Within SOGGA, a RhPt3Sb8(0001) slab (R-3, #148) (11.1 Å film) is found to have a density of states within about 0.2 eV of the Fermi level of 0.468 states/eV per atom.
an Y3Pd2(100) slab (P4/mbm, #127) (11.5 Å film) was studied in HISS, where its density of states within about 0.2 eV of the Fermi level equals 0.777 states/eV per atom.
Au9Sn (C2/m, #12) was studied in HISS, where its density of states within about 0.2 eV of the Fermi level equals 0.232 states/eV per atom.
Within LDA, the (101) surface of La3Zn2 (I4/mmm) (11.0 Å film) is found to have a density of states within about 0.2 eV of the Fermi level of 1.179 states/eV per atom.
Within r²SCAN, a CrCoP(010) slab (Pnma, #62) (7.0 Å film) is found to have a density of states within about 0.2 eV of the Fermi level of 0.751 states/eV per atom, a spin polarisation near the Fermi level of -0.45 % and a largest spin moment on one atom of 3.261 μB.
a CaMg5Ag2(010) slab (Immm, #71) (4.3 Å film) was studied in GGA-PBEsol, where its density of states within about 0.2 eV of the Fermi level equals 0.844 states/eV per atom.
Within GGA-PBEsol, orthorhombic PtSi is found to have a density of states within about 0.2 eV of the Fermi level of 0.235 states/eV per atom.
Within GGA-PBEsol, a (100) slab of CaAu2GaAl (about 8 Å thick, with Mg for the outermost Al) is found to have a density of states within about 0.2 eV of the Fermi level of 0.579 states/eV per atom.
Within vdW-DF-C09, a RuIr2Si2(10-11) slab (P-3m1, #164) (11.4 Å film) is found to have a density of states within about 0.2 eV of the Fermi level of 0.617 states/eV per atom.
Within GGA-PBEsol, a (100) slab of PdAu2Sn6 (about 10 Å thick (on the ordered crystal's own axes), with Pb for the outermost Sn) (remark: doubtful) is found to have a density of states within about 0.2 eV of the Fermi level of 0.528 states/eV per atom.
Within GGA-PBEsol, an YHf5N6(010) slab (C2/m, #12) (14.5 Å film) (remark: doubtful) is found to have a density of states within about 0.2 eV of the Fermi level of 0.377 states/eV per atom.
Within HSE, a NbRh8(001) slab (I4/mmm, #139) (7.6 Å film) is found to have a density of states within about 0.2 eV of the Fermi level of 0.977 states/eV per atom.
Within LDA, a free-standing 2D crystal of NbTi2Te6 (C2/m, #12) (1 layer) is found to have a density of states within about 0.2 eV of the Fermi level of 0.642 states/eV per atom.
a TiNbGe(101) slab (P4/nmm, #129) (9.7 Å film) was studied in WC, where its density of states within about 0.2 eV of the Fermi level equals 0.979 states/eV per atom.
a TiNiGe2(101) slab (P4/nmm, #129) (10.1 Å film) was studied in r²SCAN, where its density of states within about 0.2 eV of the Fermi level equals 0.632 states/eV per atom.
Within LDA, the (100) surface of Ba6Au2Al (Fmmm) (5.7 Å film) is found to have a density of states within about 0.2 eV of the Fermi level of 1.172 states/eV per atom.
Within LDA, the (110) surface of Co3Cu2Al8 (Cmmm) (13.1 Å film) is found to have a density of states within about 0.2 eV of the Fermi level of 0.441 states/eV per atom.
Within r²SCAN, a Ru3Ir2NiAl2(110) slab (P4/mmm, #123) (9.6 Å film) is found to have a density of states within about 0.2 eV of the Fermi level of 0.871 states/eV per atom.
Within optPBE-vdW, the (100) surface of Mn4GaAl5 (C2/m) (17.7 Å film) is found to have a density of states within about 0.2 eV of the Fermi level of 0.742 states/eV per atom, a spin polarisation near the Fermi level of -20.42 % and a largest spin moment on one atom of 3.418 μB.
Within OFR2, BaMgCu (P4/nmm, #129) is found to have a density of states within about 0.2 eV of the Fermi level of 0.773 states/eV per atom.
Within mBEEF, the (010) surface of Ca3Mg2In2 (Immm) (10.0 Å film) is found to have a density of states within about 0.2 eV of the Fermi level of 0.788 states/eV per atom.
Within HSEsol, a VMo4GeSi2(101) slab (I4/mcm, #140) (6.5 Å film) is found to have a density of states within about 0.2 eV of the Fermi level of 0.463 states/eV per atom.
The (100) surface of Zr4RhGa (I422) (9.9 Å film) was studied in GGA-PBEsol, where its density of states within about 0.2 eV of the Fermi level equals 1.059 states/eV per atom.
A (110) slab of Nb8Mo (about 14 Å thick, with Ta for the outermost Nb) was studied in GGA-PBEsol, where its density of states within about 0.2 eV of the Fermi level equals 1.340 states/eV per atom.
a SrAuCuSi2(100) slab (I-4m2, #119) (4.2 Å film) was studied in GGA-PBEsol, where its density of states within about 0.2 eV of the Fermi level equals 0.561 states/eV per atom.
Within HSE, the (100) surface of Ca4Pd2N (I4/mmm) (7.0 Å film) (remark: doubtful: the k-mesh, or the interpolation on it, may be too coarse) is found to have a density of states within about 0.2 eV of the Fermi level of 0.289 states/eV per atom.
Within BEEF-vdW, a Cu2Zn3(100) slab (Fdd2, #43) (8.7 Å film) is found to have a density of states within about 0.2 eV of the Fermi level of 0.312 states/eV per atom.
A (10-10) slab of Ti6NiAs2 (about 12 Å thick (on the ordered crystal's own axes)) was studied in r²SCAN, where its density of states within about 0.2 eV of the Fermi level equals 0.773 states/eV per atom, its spin polarisation near the Fermi level equals 12.12 % and its largest spin moment on one atom equals 0.863 μB.
The (110) surface of SrMgLaIn (F-43m) (5.6 Å film) was studied in GGA-PBEsol, where its density of states within about 0.2 eV of the Fermi level equals 1.000 states/eV per atom.
Within HSE12s+SOC, a Ti2RuAu(110) slab (P4/mmm, #123) (6.4 Å film) is found to have a density of states within about 0.2 eV of the Fermi level of 0.641 states/eV per atom.
The (11-20) surface of LaAuAs (P3m1) (6.6 Å film) was studied in r²SCAN, where its density of states within about 0.2 eV of the Fermi level equals 0.474 states/eV per atom.
Sc6Sn2N (Fm-3m) was studied in vdW-DF3-opt2, where its density of states within about 0.2 eV of the Fermi level equals 1.101 states/eV per atom.